When a (100)-oriented surface of Ti3MoN2 (titanium molybdenum nitride) (space group Imm2) (4.1 Å thick film) is calculated with LDA, the mean distance to the nearest neighbour is 2.018 Å, the distance between the film's outermost nuclei is 2.621 Å and the shortest distance between two atoms is 1.983 Å.

We ran PBEsol on α-tantalum metal (001) (13.1 Å thick film) and found that its mean distance to the nearest neighbour is 2.783 Å, its distance between the film's outermost nuclei is 11.17 Å and its shortest distance between two atoms is 2.734 Å.

We ran PBE on rutile hafnium dioxide (001) (8.1 Å thick film) and found that its mean distance to the nearest neighbour is 2.010 Å, its distance between the film's outermost nuclei is 6.428 Å and its shortest distance between two atoms is 1.956 Å.

We ran r2SCAN on cubic strontium disilicide (001) (6.5 Å thick film) and found that its mean distance to the nearest neighbour is 2.625 Å, its distance between the film's outermost nuclei is 5.188 Å and its shortest distance between two atoms is 2.335 Å.

When a (10-10)-oriented surface of CoAgSb2 (cobalt silver antimonide) (space group P-3m1) (10.4 Å thick film) is calculated with LDA, the mean distance to the nearest neighbour is 2.537 Å, the distance between the film's outermost nuclei is 9.028 Å and the shortest distance between two atoms is 2.457 Å.

We ran PBE+D3(BJ) on a 2D form of WPBr (space group R3m) (5-layer-thick film) and found that its mean distance to the nearest neighbour is 2.498 Å, its height between the outermost atoms is 28.10 Å and its mean spacing of the layers is 6.162 Å.

We ran PBE on a (10-10) film of InP (about 10 Å thick, with As for the outermost P) and found that its mean distance to the nearest neighbour is 2.776 Å, its height between the outermost atoms is 9.444 Å and its distance from a replaced site to the nearest atom of the rest of the film is 2.863 Å.

When a (010)-oriented film of FeNiB2 (iron nickel boride) (about 9 Å thick, orientation given in the ordered crystal's axes, with cobalt in place of the outermost iron) is calculated with PBEsol, the mean distance to the nearest neighbour is 1.923 Å, the height between the outermost atoms is 7.445 Å and the distance from a replaced site to the nearest atom of the rest of the film is 2.029 Å.

When the (100) surface of ZrTaIr2Si2 (space group Pmn21) (5.8 Å film) is calculated with PBEsol, the mean distance to the nearest neighbour is 2.466 Å, the distance between the film's outermost nuclei is 4.167 Å and the shortest distance between two atoms is 2.281 Å.

We ran PBE on the (11-20) surface of delta-WN (space group P-6m2) (8.6 Å film) and found that its mean distance to the nearest neighbour is 2.141 Å, its distance between the film's outermost nuclei is 7.043 Å and its shortest distance between two atoms is 2.100 Å.

When a (010)-oriented surface of Al2O3 (aluminium oxide) (space group Pbcn) (4.8 Å thick film) is calculated with PBEsol, the mean distance to the nearest neighbour is 1.823 Å, the distance between the film's outermost nuclei is 4.121 Å and the shortest distance between two atoms is 1.731 Å.

We ran PBE+D3(BJ) on a 2D form of MnBiInTe4 (manganese bismuth indium telluride) (space group R3m) (2-layer-thick film) and found that its mean distance to the nearest neighbour is 2.909 Å, its height between the outermost atoms is 24.05 Å and its mean spacing of the layers is 13.40 Å.